Task: estimate the hybrid DFT (HSE06) result for (V_O + H) near the interface of amorphous SiO₂ with overlying monoclinic HfO₂(001) (0.6 Å into the a-SiO₂ from interface 1) (remark: one site in one model; this method missed its lab check).
Answer: Fermi-contact term A_iso for Hf-177, atom of highest spin density, q = 0 -27.4 MHz